Calculated properties

double perovskite Sr₂ZnMoO₆ (space group I4/m, #87) by r2SCAN → ΔE_hull 3 meV/atom, cohesive energy of the solid 5.37 eV atom⁻¹, theoretical density 5.79 g/cm^3
Mg₂GeO₄ (space group Fd3̄m, #227), Sb substituting for Ge by DD-RSH-CAM → ε(0/+) − E_v 5.48 eV, E_c − ε(0/+) 1.73 eV, ε(-/0) − E_v 6.18 eV, E_c − ε(-/0) 1.04 eV
GeAt₄O₁₂ (space group P1̄, #2), Cl substituting for O, crystallographic site 2i, (x, y, z) = (0.16, 0.24, 0.88) by r2SCAN with HSE06 band edges → zero-phonon line for hole capture in charge state -1 1.95 eV, lattice reorganization energy λ (h⁺ capture, initial q = -1) 0.68 eV, mean phonon energy ħω for hole capture at q = -1 40 meV, classical activation energy for non-radiative capture of a hole by the defect with charge -1 0.58 eV, PL peak position for radiative hole capture by the -1 charge state 1.26 eV, spectral width of the emission at T = 300 K (h⁺ capture, initial q = -1) 0.48 eV
GeSi₂As₃ (space group C2/m, #12) by HSE06 → computed 1L band gap 2.17 eV
2H-SnS₂ (space group P3̄m1, #164), Ga substituting for Sn by HSE06 → ε(2+/3+) − E_v 0.83 eV, E_c − ε(2+/3+) 1.57 eV
Ti₂AlC₀.₇₅N₀.₂₅ (space group P6₃/mmc, #194), substitutionally disordered alloy by r2SCAN → alloy mixing energy E_mix -9.1 meV/atom, alloy interaction parameter -0.195 eV per shared site, theoretical density 4.11 g/cm^3, V/V_Vegard − 1 0.0 %
Nb₅N₆ (space group P6₃/mcm, #193), dilute Mg substituting for Nb by r2SCAN (remark: with a chemical potential of -1.92 eV for the replaced atom) → heat of solution ΔH_sol from the pure element -2.63 eV
Mn₆Ni₁₆P₇ (space group Fm3̄m, #225), neutral Mn vacancy, under manganese-rich conditions by r2SCAN (remark: ends as Ni on Mn's site beside a vacancy of Ni) → E_f 1.54 eV
SrTiN₂ (space group P4/nmm, #129), Cr substituting for Ti by r2SCAN with HSE06 band edges (remark: further charges may be stable) → emission bandwidth at 300 K for electron capture by a center of charge +2 0.44 eV
inverse Heusler Fe₂CoGa(110) surface, Fe₂CoGa termination above Fe₂CoGa by r2SCAN → Ga surface-atom displacement along the outward normal, referenced to the slab center 0.17 Å, Co surface-atom displacement along the outward normal, referenced to the slab center -0.09 Å
CaB₂C₂(103) surface (space group I4/mcm, #140), BC termination above Ca by r2SCAN → surface energy 1.51 J m-2
ZnSnAsP (space group I2₁2₁2₁, #24), O substituting for As, in the growth environment that most promotes this defect by r2SCAN with HSE06 band edges → formation energy at the VBM for charge state +1 1.37 eV, formation energy at the VBM for charge state 0 2.14 eV, formation energy at the VBM for charge state -1 2.66 eV, formation energy at the VBM for charge state -2 4.26 eV
Sr2AlNbO6 (space group Fm-3m), Mg on Al's site, in the growth that favours it most by r2SCAN with HSE06 band edges (remark: further charges may be stable) → formation energy at the VBM for charge state -1 2.11 eV
Mg₃TeO₆ (space group R3̄, #148), Sb substituting for Te, 3a (0, 0, 0) by r2SCAN with HSE06 band edges (remark: further charges may be stable) → 0–0 transition energy for electron capture starting from charge state 0 3.59 eV, Franck–Condon shift for electron capture at charge 0 1.40 eV, average phonon energy for electron capture in charge state 0 62 meV, lower limit on the Huang–Rhys factor for electron capture by a center of charge 0 22.7, classical energy barrier to non-radiative electron capture by the defect in charge state 0 0.85 eV, emission peak energy for radiative electron capture in charge state 0 2.19 eV
Ba2Cu2Cd2S5 (space group C2/m), Cu vacancy by r2SCAN with HSE06 band edges (remark: further charges may be stable) → unpaired electron count at charge 0 1, unpaired electron count at charge -1 0.00
C (space group Fd3̄m, #227), Mg interstitial defect by HSE06 (remark: further charges may be stable) → 0–0 transition energy for electron capture starting from charge state +2 2.99 eV, Franck–Condon shift for electron capture at charge +2 1.42 eV, average phonon energy for electron capture in charge state +2 48 meV, lower limit on the Huang–Rhys factor for electron capture by a center of charge +2 29.4, classical energy barrier to non-radiative electron capture by the defect in charge state +2 0.44 eV, emission peak energy for radiative electron capture in charge state +2 1.58 eV